compound  space group  functional  remark  energy of mixing ΔE_mix (reference states: Cu3NiTe4 and Cu3NiSe4, both in space group P-43m) [meV per atom]
Cu3NiSe2Te2  Cmm2, #35  revTPSS  doubtful: it includes the strain energy of another functional's geometry  -7.543